DFT results

Within r2SCAN meta-GGA, the (0 1 0) face of TiTaCoAl₃ (Amm2, no. 38) (film thickness 3.7 Å) is found to have a surface energy σ of 2.04 J m-2. The (010) surface of TiPtSi (Pnma) (5.7 Å film) was studied in r2SCAN meta-GGA, where its surface energy σ equals 2.40 J m-2.